First-principles data

- rutile GeO2 in P42/mnm, (101) surface, 7.3 Å film: DFT (LDA) IP 7.45 eV
- MgSnO3, (0001) film, about 10 Å thick, with Zn for the outermost Mg: HSEsol E_vac − E_CBM 4.09 eV
- Pd2Ni3, (100) film, slab thickness ca. 7 Å, Miller indices {211} in the underlying cubic lattice, Pt substitution at the outermost Pd positions: DFT-PBE work function φ 5.11 eV
- ordered Sr0.5Ca0.5TiO3(100) in I-42m, 5.4 Å slab: DFT-PBE E_vac − E_CBM 2.41 eV
- magnesium silicon nitride in P3m1, S substitutional on N (S_N) (3-fold site), site fraction 1/18: AM05 (remark: doubtful) total magnetic moment per cell 0.334 Bohr magnetons, maximum site-projected spin moment 0.017 Bohr magnetons
- Tl2VCS in P-6m2: DFT (LDA) unit cell dimension a 3.422 Å, c-axis length 9.236 Å, mass per unit volume 8.933 g/cm^3, ⟨dNN⟩ 2.422 Å, shortest nearest-neighbor distance 1.976 Å
- NiAs-type SnCu(10-10), 14.6 Å slab: rev-vdW-DF2 work function φ 4.47 eV
- 4H-silver(0001) in P6_3/mmc, 16.9 Å slab: DFT-PBEsol surface energy 1.16 J/m2 [lab value: Ag (Fm-3m): mean surface energy = 1.14 J/m²]